According to r2SCAN, the (010) surface plane of orthorhombic TlO<sub>4</sub>Cl (Pnma, orthorhombic) (8.6 Å thick) has an E<sub>surf</sub> of 0.16 J m⁻².
According to vdW-DF2, the (001) surface plane of tetragonal gallium antimonide (GaSb) (P4<sub>2</sub>/mnm, tetragonal) (4.3 Å thick) (remark: doubtful: it includes the strain energy of another functional's geometry) has an E<sub>surf</sub> of 0.32 J m⁻².
At the PBEsol level, the (100) surface plane of tetragonal NdZnAsO (P4/nmm, tetragonal) (8.0 Å thick) shows an E<sub>surf</sub> of 0.90 J m⁻².
According to HSE06, the (110) surface of Ca3AgIn2 (P4/mmm) (13.1 Å film) (remark: doubtful: it includes the strain energy of another functional's geometry) has an E<sub>surf</sub> of 0.61 J m⁻².